Q: What does PBEsol give for CsLaO6Sn2 [P4/mmm] (-0.5% uniaxial deformation along [001])?
A: The theoretical E_gap is 1.1 eV.

Task: estimate the PET-OMAD-S (machine-learned potential) result for PtSc6Se2 [P-62m].
Answer: second-order elastic constant C44 61.14 GPa, ν (Hill average) 0.288, polycrystalline P-wave velocity 4.723 km s⁻¹, S-wave velocity of the polycrystalline material 2.575 km s⁻¹ and elastic Debye temperature θ_D 317.1 K

Task: estimate the r2SCAN+rVV10 result for Ti3Pd4Si4 [Immm].
Answer: ΔH_f -0.7 eV atom⁻¹

Q: What does OFR2 give for Br3RbTi [P63/mmc] (biaxially strained by -2.4% in the (11-20) plane, cell otherwise fixed) (remark: doubtful: the k-mesh, or the interpolation on it, may be too coarse)?
A: The net spin moment is 0.3 μB/atom.

Q: What does PBEsol give for V2WFe2 [R-3m] (remark: without LO-TO splitting)?
A: The highest Γ-point phonon frequency is 318 cm^-1.

Q: What does PBEsol give for Mg3Pb4S3Se4 [R3m] ([11-20], [0001] shear strain component = +1.12%) (remark: doubtful: the gap is so narrow that the bands may be inverted)?
A: The orientationally averaged effective hole mass (harmonic average) is 0.234 m_e.

Task: estimate the r2SCAN+D3(BJ) result for HfNbS6Sn [P-31c].
Answer: DOS near E_F (about ±0.4 eV) 0.235 states/eV per atom

Task: estimate the PBEsol result for Pd2Ni2GeTi [P4mm].
Answer: ΔH_f -0.4 eV atom⁻¹

Q: What does HSE12s give for Co3CuNi3 [Cm]?
A: The DOS near E_F (about ±0.2 eV) is 0.349 states/eV per atom, the spin polarization near E_F is -43.12 % and the largest local spin magnetic moment μ_spin is 2.324 Bohr magnetons.

Task: estimate the r2SCAN+rVV10 result for AlFe6Ge [P4/mmm] (remark: doubtful: it includes the strain energy of another functional's geometry).
Answer: ΔH_f -0.1 eV atom⁻¹

Task: estimate the vdW-DF3-opt1 result for GeHfIrMn [F-43m] (remark: without LO-TO splitting).
Answer: highest Γ-point phonon frequency 225 cm^-1

Q: What does r²SCAN give for LuAgS2 [I41md]?
A: The electron effective mass m* is 0.28 m_e.

Q: What does r2SCAN+D3(BJ) give for C20H10N2 [P-1] (at 2 GPa)?
A: The electron effective mass m* is 2.29 m_e.

Task: estimate the mBEEF result for anti-CdCl2-type diyttrium carbide.
Answer: DOS near E_F (about ±0.2 eV) 0.697 states/eV per atom and average Fermi velocity 2.129 10⁵ m/s

Q: What does r²SCAN give for AsBa4Hg2P3 [P1] (ordered Cm structure with 31% unlike-atom pairs)?
A: The mean atomic volume is 32 A^3/atom.

Q: What does PBEsol give for AuCo2CuPt4 [P4mm] (-1.5% biaxial strain parallel to (110))?
A: The unit-cell parameter a is 2.722 Å, the c-axis length is 14.74 Å, the crystallographic density D_x is 17.64 g cm⁻³, the mean nearest-neighbor separation is 2.581 Å, the smallest first-neighbour distance of gold is 2.722 Å and the maximum first-shell Au–neighbour separation r_max is 2.892 Å.

Task: estimate the PBEsol result for Co7Nb [Fm-3m].
Answer: DOS near E_F (about ±0.2 eV) 1.124 states/eV per atom, spin polarization near E_F -47.53 % and largest local spin magnetic moment μ_spin 1.781 Bohr magnetons

Q: What does HSE06 give for BCuHgS4Zn [I-4] (at the lattice parameters of CuZnHgBSe4)?
A: The theoretical minimum vertical band gap is 1.369 eV and the orientationally averaged effective hole mass (harmonic average) is 0.548 m_e.

Q: What does r2SCAN+D3(BJ) give for orpiment (arsenic trisulfide) [P21/c]?
A: The electron effective mass m* is 1.05 m_e.

Task: estimate the MS0 result for titanium oxyfluoride (TiOF2) [P4/mmm].
Answer: mean atomic volume 14 A^3/atom

Q: What does HSE06 give for Ti5Mo3 [P4/mmm] (-0.75% uniaxial strain along [001])?
A: The mean atomic volume is 16 A^3/atom.

Q: What does HSE06 give for Pb4Po3Te [Pm-3m]?
A: The mean atomic volume is 36 A^3/atom.

Q: What does HSE06+D3 give for Al2Ca2Te5 [P-3m1] (+0.8% biaxial strain parallel to (0001))?
A: The theoretical minimum vertical band gap is 1.009 eV, the energy difference ΔE with respect to the unstrained lattice is 1.280 meV per atom and the average in-plane normal stress (+ tensile, − compressive) is 0.579 GPa.

Task: estimate the r2SCAN+D3(BJ) result for In3Pd4Sn3 [Pm] (remark: doubtful: it includes the strain energy of another functional's geometry).
Answer: ΔH_f -0.4 eV atom⁻¹